Computed values

According to LAK on r2SCAN geometries, an O atom (bonded to 3 In and 1 Ga; 3.68 Å from the defect) at interstitial H (charge -1; as a hydroxyl; nearest metals Ga at 2.4 Å, Zn at 2.5 Å, Zn at 2.5 Å, Zn at 2.9 Å and Ga at 3.1 Å) in amorphous InGaZnO4 of low density (5.53 g/cm³) (remark: such values missed their lab check; a learned potential made the glass; it may ionize in a larger cell; metals trap two of the electrons, and in HSE06 such forms are almost never as stable as charge +1; includes a lasting rearrangement of the glass) has a ¹⁷O C_Q of -2.24 MHz.